Task: estimate the r2SCAN+U result for LuV2O6 (P-1).
Answer: bulk elastic modulus 110 GPa